First-principles data

When an O atom (in O2; bonded to O, and to C of the surface; accepting an H bond from O) of reacted O2 (turned into CH3O2 (with CH3 from the slab, on Si)) on α-cristobalite SiO2(101) with 2.4 OSiMe3 and 2.4 OH per nm² (coverage 0.61 per nm²) is calculated with r2SCAN ΔSCF on r2SCAN+rVV10 geometries (remark: its lab check passed, but had no case like this; one of several forms of this termination; other products may be lower; less sure, as electrons probably drifted into a level that the hole pulls down), the core-level O 1s binding energy (from the vacuum level of the adsorbate-free surface, calibrated to one measured line) is 539.00 eV, the core-level O 1s binding-energy shift (relative to the substrate's own line) is 1.73 eV and the final-state (screening) part of the O 1s shift (relative to the substrate's own line) is -0.44 eV.
We ran PBEsol ΔSCF on r2SCAN+rVV10 geometries on a C atom (bonded to H and 2 C, and to Cu of the surface) of intact adsorbed hexafluoroacetylacetone (enol) on bare Cu(111) (coverage 1.14 per nm²) (remark: its lab check passed, but had no case like this) and found that its core-level C 1s binding energy (from the Fermi level, calibrated to one measured line) is 284.30 eV.
We ran transition-state theory on r2SCAN+rVV10 on the reaction Hf(NMe2)4 → C8H23HfN4* + H* (by C-H scission; Hf(NMe2)4 = tetrakis(dimethylamido)hafnium) at a full inhibitor layer of 1,3-dimethylimidazol-2-ylidene (bound by IMe → C5H7N2* + ½ H2; 3.8 per nm²), less one molecule per cell, on clean ruthenium (0001) surface (1.57 nm² cell, gas at 10 Pa) (remark: not checked against measurements; with estimated vibrations) and found that its Arrhenius activation energy of the reaction from the adsorbed state (250 °C) is 1.09 eV, its log10 of the prefactor of the reaction from the adsorbed state in s⁻¹ (250 °C) is 8.6, its log10 of the rate constant of the reaction from the adsorbed state in s⁻¹ (250 °C) is -1.9, its log10 of the reverse rate constant in s⁻¹ (250 °C) is 2.8 and its log10 of the reaction probability per collision (250 °C) is -11.7.
When an O atom (bonded to 1 Ga and 2 Zn; 1.95 Å from the defect) at interstitial H (charge +1; as a hydroxyl; nearest metals Zn at 2.2 Å, Zn at 2.5 Å, Zn at 2.5 Å, In at 2.7 Å and Zn at 3.1 Å) in a-In–Ga–Zn–O with cation ratio In:Ga:Zn = 1:1:2 is calculated with r²SCAN (remark: not checked against measurements; a learned potential made the glass; without the cell's charged background, about 0.2 eV higher per unit of positive charge; with the core hole its sign may differ), the initial-state O 1s binding-energy shift (relative to its element's mean in the defect-free film) is -0.34 eV and the initial-state O 1s binding-energy shift (relative to the same atom without the defect) is 0.32 eV.
We ran r2SCAN ΔSCF on r2SCAN+rVV10 geometries on an O atom (bonded to C) of intact adsorbed CO on adsorbate-free Al(111) (coverage 0.91 per nm²) (remark: its lab check passed, but had no case like this) and found that its core-level O 1s binding energy (from the Fermi level, calibrated to one measured line) is 532.71 eV.
We ran r2SCAN+rVV10 on a freestanding (011)-oriented monoclinic HfO₂ (P21/c) thin film with a thickness of 8 cation layers (in-plane lattice relaxed, with areas as cut, bare) (remark: not checked against measurements) and found that its spacing between cation layers 1 and 2 (counted from the surface, mean of both faces) is 1.249 Å, its spacing between cation layers 2 and 3 (counted from the surface, mean of both faces) is 2.276 Å, its spacing between cation layers 3 and 4 (counted from the surface, mean of both faces) is 1.473 Å and its spacing between cation layers 4 and 5 (counted from the surface, mean of both faces) is 2.178 Å.
We ran ωB97M-V/SMD//B3LYP-D4 on Si–O bond hydrolysis of Si(OH)F₂-OH in water (3 further explicit waters, in pure water, associative path) (remark: this method missed its lab check; a lower path may exist) and found that its gas-phase electronic part of the Gibbs energy barrier at 25 °C is 78.5 kJ/mol, its continuum solvation part of the Gibbs energy barrier at 25 °C is -57.3 kJ/mol, its zero-point part of the Gibbs energy barrier at 25 °C is 4.3 kJ/mol, its thermal enthalpy part of the Gibbs energy barrier at 25 °C is -2.3 kJ/mol and its entropic (-TΔS) part of the Gibbs energy barrier at 25 °C is 45.5 kJ/mol.
We ran r²SCAN on a Ga atom (bonded to 4 O; 3.40 Å from the defect) at an O vacancy holding one H (charge +1; as H on metal; the missing O was bonded to 2 In and 1 Zn; nearest metals In at 2.0 Å, In at 2.2 Å, Zn at 2.6 Å, Ga at 3.4 Å and Ga at 3.6 Å) in amorphous InGaZnO₄ (remark: such values missed their lab check; a learned potential made the glass; includes a lasting rearrangement of the glass; the sign means little, as η is near 1) and found that its quadrupole coupling C_Q of ⁷¹Ga is -14.8 MHz and its field-gradient asymmetry η is 0.96.